According to BEEF-vdW, a neutral germanium interstitial (Ge_{i}) in monoclinic WGeAs (space group C2/m) (36 atoms per supercell, pure elements as reference) (remark: doubtful: it includes the strain energy of another functional's geometry) has an E_form of 4.55 eV.
At the PET-MAD-S 1.6 (machine-learned potential) level, a neutral tin-on-iridium antisite (Sn_{Ir}) (4-fold site) in tetragonal BaIr2GaSn (space group P4/nmm) (30 atoms per supercell, pure elements as reference) shows an E_form of 0.43 eV.
According to SevenNet-l3i5 (machine-learned potential), a neutral Y vacancy in La2Y2Sn2O (space group I4/mmm) (35-atom cell, from the pure elements) has an E_form of 1.33 eV.
At the TM level, a neutral As vacancy in Cs4Au2AsBi (space group Amm2) (32-atom cell, from the pure elements) (remark: doubtful: it includes the strain energy of another functional's geometry) shows an E_form of 2.46 eV.